Computed values

crystal, case, theory, remark, result
"shorted Hf0.5Zr0.5O2 FeCAP (Pca21 phase, (001) orientation) with RuAl(110) on both sides", "8 cation planes thick, ordered alloy, CsCl-type RuAl strained to fit the film, abrupt single-domain model, polarization counted from cubic fluorite, with 1/2 O added for each outermost cation at its top interface, at the top electrode", TASK on r²SCAN+rVV10 geometries, the same calculation in r2SCAN+rVV10 missed its lab check; includes any change in the interface's bonding, change in electron Schottky barrier height on polarization reversal (P away from minus toward the electrode) 0.07 eV
a shorted capacitor of wurtzite Al0.67Sc0.33N (0001) between Mo(110) electrodes, "8 cation planes thick, ordered alloy with zigzag chains of the rarer cation, bcc Mo strained to fit the film, single domain, with Ga in place of all the outermost cations at its top interface, at the top electrode", RPBE on r²SCAN+rVV10 geometries, the same calculation in r2SCAN+rVV10 missed its lab check; an interface reacted; includes any change in the interface's bonding, change in electron Schottky barrier height on polarization reversal (P away from minus toward the electrode) -1.27 eV
a shorted capacitor of polar (Pca21) HfO2 (001) between Ti-ended TiN(111) electrodes, "8 cation planes thick, rock-salt TiN strained to fit the film, abrupt single-domain model, polarization counted from cubic fluorite, with 1/2 F added for each outermost cation at its top interface, at the bottom electrode", RPBE on r²SCAN+rVV10 geometries, the same calculation in r2SCAN+rVV10 missed its lab check; includes any change in the interface's bonding, change in electron Schottky barrier height on polarization reversal (P away from minus toward the electrode) -0.20 eV
short-circuited TiN(111)/Hf0.5Zr0.5O2(001)/TiN(111) capacitor with a polar Pca2_1 film and Ti-terminated electrodes, "8 cation planes thick, ordered alloy, rock-salt TiN strained to fit the film, abrupt single-domain model, polarization counted from cubic fluorite, with 1 O removed for each outermost cation at its top interface, at the bottom electrode", LDA on r²SCAN+rVV10 geometries, "the same calculation in r2SCAN+rVV10 missed its lab check; a band edge is near the Fermi level in r2SCAN+rVV10, so carriers may spill into the film; electrons in the film probably pin an interface's barrier; includes any change in the interface's bonding", change in electron Schottky barrier height on polarization reversal (P away from minus toward the electrode) 0.35 eV
a shorted capacitor of tetragonal (P4mm) PbZr0.5Ti0.5O3 (001) between Rh(001) electrodes, "17 cation planes thick, ending in (Zr,Ti)O2, ordered alloy, fcc Rh strained to fit the film, abrupt single-domain model", RPBE on r²SCAN+rVV10 geometries, the same calculation in r2SCAN+rVV10 missed its lab check; the electrode is strained by up to 6.0%; includes any change in the interface's bonding, change in electron Schottky barrier height on polarization reversal (P away from minus toward the electrode) 0.90 eV
short-circuited WN(0001)/Hf0.5Zr0.5O2(001)/WN(0001) capacitor with a polar Pca2_1 film and W-terminated electrodes, "8 cation planes thick, ordered alloy, NiAs-type WN strained to fit the film, abrupt single-domain model, polarization counted from cubic fluorite", r²SCAN+rVV10, this method missed its lab check; the electrode is strained by up to 7.2%; sensitive to spin; includes any change in the interface's bonding, change in electron Schottky barrier height on polarization reversal (P away from minus toward the electrode) -0.16 eV; effective screening length λ_eff -0.013 Å
Cr(001)/P4mm-PbTiO3(001)/Cr(001) junction in short circuit, "16 cation planes thick, ending in TiO2 below and PbO above, bcc Cr strained to fit the film, abrupt single-domain model, at the top electrode", r²SCAN+rVV10, "this method missed its lab check; carriers spilled into the film in r2SCAN+rVV10, so barriers and fields reflect a pinned band edge, not the interface; sensitive to the k-mesh; includes any change in the interface's bonding", change in electron Schottky barrier height on polarization reversal (P away from minus toward the electrode) 0.04 eV; effective screening length λ_eff 0.002 Å
short-circuited Ru(0001)/Pca2_1-Hf0.5Zr0.5O2(111)/Ru(0001) heterostructure, "6 cation planes thick, ordered alloy, hcp Ru strained to fit the film, abrupt single-domain model, polarization counted from cubic fluorite, with In in place of all the outermost cations and 1/2 O removed for each outermost cation at its top interface, at the top electrode", RPBE on r²SCAN+rVV10 geometries, the same calculation in r2SCAN+rVV10 missed its lab check; includes any change in the interface's bonding, change in electron Schottky barrier height on polarization reversal (P away from minus toward the electrode) -0.22 eV